{"formula": "amorphous InGaZnO4 with a low mass density of 5.53 g cm⁻³", "case": "O atom (neighbours Ga at 1.86 Å (which has 4 O), Zn at 1.88 Å (4 O), Zn at 1.98 Å (4 O)), melt-quench model no. 5, without defects", "xc": "r2SCAN", "remark": "not checked against measurements; a learned potential made the glass", "initial-state chemical shift of the O 1s binding energy from its mean in the defect-free film [eV]": -0.12}